{"compound": "Pd7SnP2", "space_group": "Fmmm", "system": "Zn substitutional on Pd (12-fold site), site fraction 1/21", "method": "PBEsol", "electronic density of states near the Fermi level (within about 0.4 eV) [states/eV per atom]": 0.471}
{"compound": "CaZn3Ga", "space_group": "I4mm", "system": "Sn substitutional on Ga, site fraction 1/5", "method": "PBEsol", "electronic density of states near the Fermi level (within about 0.4 eV) [states/eV per atom]": 0.387}
{"compound": "B11 TiAu", "system": "Na substitutional on Ti, 12.5% Na doping", "method": "MS-B86bl", "electronic density of states near the Fermi level (within about 0.4 eV) [states/eV per atom]": 0.834}
{"compound": "SnSi3C2Ge2", "space_group": "P3m1", "method": "PBEsol", "electronic density of states near the Fermi level (within about 0.4 eV) [states/eV per atom]": 0.144}
{"compound": "Y3Te2S2", "space_group": "P-1", "method": "HSE06", "electronic density of states near the Fermi level (within about 0.4 eV) [states/eV per atom]": 0.226}
{"compound": "Co3Cu2", "space_group": "Cm", "method": "PBEsol", "electronic density of states near the Fermi level (within about 0.4 eV) [states/eV per atom]": 1.019, "spin polarisation in the vicinity of the Fermi level [%]": -61.45, "max. atomic spin moment m_s [Bohr magnetons]": 1.613}
{"compound": "Pt5S3Se6Te", "space_group": "P3m1", "system": "neutral Se-on-S antisite (site 3 of 3), 45-atom supercell", "method": "HSE06+D3(BJ)", "electronic density of states near the Fermi level (within about 0.4 eV) [states/eV per atom]": 0.186}
{"compound": "Ti3Ta2NbRu6", "space_group": "P4mm", "method": "TM", "electronic density of states near the Fermi level (within about 0.4 eV) [states/eV per atom]": 1.021}
{"compound": "LaZn5Ga7", "space_group": "C2", "system": "neutral Zn vacancy defect (next to 6 Ga and 4 Zn), 26-atom supercell", "method": "r²SCAN", "electronic density of states near the Fermi level (within about 0.4 eV) [states/eV per atom]": 0.332}
{"compound": "W3RhB3", "space_group": "Cmcm", "system": "S substitutional on B (next to 2 B), site fraction 1/18", "method": "r²SCAN", "electronic density of states near the Fermi level (within about 0.4 eV) [states/eV per atom]": 0.372}
{"compound": "ZnCu3Sn3SiP8", "space_group": "C2", "method": "PBEsol", "electronic density of states near the Fermi level (within about 0.4 eV) [states/eV per atom]": 0.414, "energy relative to the composition-weighted average of Zn4Sn3SiP8 and Cu4Sn3SiP8 in their C2 forms [meV per atom]": 10.77}
{"compound": "Fe5Pt4Ni7", "space_group": "Pmmm", "system": "Al substitutional on Fe (site 2 of 3), 20% Al doping", "method": "LDA", "electronic density of states near the Fermi level (within about 0.4 eV) [states/eV per atom]": 0.994, "spin polarisation in the vicinity of the Fermi level [%]": -46.77, "M_tot per cell [Bohr magnetons]": 16.44, "max. atomic spin moment m_s [Bohr magnetons]": 2.920}
{"compound": "LaAu5", "space_group": "P6/mmm", "method": "AM05", "electronic density of states near the Fermi level (within about 0.4 eV) [states/eV per atom]": 0.550}
{"compound": "Pd14InSb", "space_group": "P4/mmm", "system": "neutral Pd vacancy (site 4 of 5), 32-atom cell", "method": "r²SCAN", "electronic density of states near the Fermi level (within about 0.4 eV) [states/eV per atom]": 1.067}
{"compound": "CaIr2Sn2", "space_group": "Cmme", "system": "Sr substitutional on Ca, site fraction 1/6", "method": "rev-vdW-DF2", "electronic density of states near the Fermi level (within about 0.4 eV) [states/eV per atom]": 0.487}
{"compound": "Sc8P3S4O", "space_group": "R-3m", "system": "C substitutional on P, site fraction 1/6", "method": "PBEsol", "electronic density of states near the Fermi level (within about 0.4 eV) [states/eV per atom]": 0.364}
{"compound": "Ca2PdAu3Ga4", "space_group": "C222", "method": "PBEsol", "electronic density of states near the Fermi level (within about 0.4 eV) [states/eV per atom]": 0.416}
{"compound": "V6Cr7", "space_group": "R-3m", "system": "Zr substituting for V (15-fold site), 1 in 24", "method": "HSE06", "electronic density of states near the Fermi level (within about 0.4 eV) [states/eV per atom]": 0.622}
{"compound": "osbornite (titanium(III) nitride)", "system": "Ba substitutional on Ti, site fraction 1/27", "method": "r2SCAN+D3(BJ)-ATM", "electronic density of states near the Fermi level (within about 0.4 eV) [states/eV per atom]": 0.397}
{"compound": "Nb2Ti3C5", "space_group": "R-3m", "system": "neutral N in an interstitial position, 40-atom supercell", "method": "HSE06", "electronic density of states near the Fermi level (within about 0.4 eV) [states/eV per atom]": 0.220}
{"compound": "Ag3CuIn8", "space_group": "P422", "system": "neutral In vacancy defect, 24-atom supercell", "method": "r²SCAN", "electronic density of states near the Fermi level (within about 0.4 eV) [states/eV per atom]": 0.389}
{"compound": "Ca2RhAl3", "space_group": "R-3m", "method": "PBEsol", "electronic density of states near the Fermi level (within about 0.4 eV) [states/eV per atom]": 0.518}
{"compound": "Ba8AuN2", "space_group": "P-1", "system": "P substitutional on N, site fraction 1/6", "method": "r²SCAN", "electronic density of states near the Fermi level (within about 0.4 eV) [states/eV per atom]": 0.886}
{"compound": "Ni6SbTe2", "space_group": "I4mm", "system": "Br substitutional on Te (8-fold site), site fraction 1/8", "method": "r²SCAN", "electronic density of states near the Fermi level (within about 0.4 eV) [states/eV per atom]": 0.725}
{"compound": "Co2HfSi2", "space_group": "I4/mmm", "method": "OFR2", "electronic density of states near the Fermi level (within about 0.4 eV) [states/eV per atom]": 0.530}
{"compound": "Cu4Al", "space_group": "P213", "system": "Pb substitutional on Al, 25% Pb doping", "method": "optB88-vdW", "electronic density of states near the Fermi level (within about 0.4 eV) [states/eV per atom]": 0.233}
{"compound": "Ti5Zn2Ga5", "space_group": "C2/m", "system": "Ta substitutional on Ti (next to 6 Ga, 2 Ti and 4 Zn), 6.67% Ta doping", "method": "r²SCAN", "electronic density of states near the Fermi level (within about 0.4 eV) [states/eV per atom]": 0.534}
{"compound": "Hf5MoN6", "space_group": "P-62m", "method": "r²SCAN", "electronic density of states near the Fermi level (within about 0.4 eV) [states/eV per atom]": 0.320}
{"compound": "In3Al2P5", "space_group": "C2/m", "system": "Si substitutional on Al, site fraction 1/6", "method": "r2SCAN+rVV10", "remark": "doubtful: the cells may differ in a second way, such as a distortion that only some of them made, so their differences needn't come from the stated change", "electronic density of states near the Fermi level (within about 0.4 eV) [states/eV per atom]": 0.243}
{"compound": "HfIr3B4", "space_group": "P-3", "system": "neutral Hf vacancy defect, 48-atom supercell", "method": "r2SCAN+SOC", "electronic density of states near the Fermi level (within about 0.4 eV) [states/eV per atom]": 0.179}
{"compound": "Mo6PtGa", "space_group": "Pm-3", "system": "neutral Ga vacancy defect, 32-atom supercell", "method": "r²SCAN", "electronic density of states near the Fermi level (within about 0.4 eV) [states/eV per atom]": 0.771}
{"compound": "Ti5NbC3", "space_group": "C2/m", "system": "Ag substitutional on Ti (site 2 of 4), site fraction 1/20", "method": "r²SCAN", "electronic density of states near the Fermi level (within about 0.4 eV) [states/eV per atom]": 0.588}